[r2SCAN] alpha-aluminium: density of states within about 0.2 eV of the Fermi level = 0.357 states/eV per atom, mean Fermi velocity = 15.24 10⁵ m/s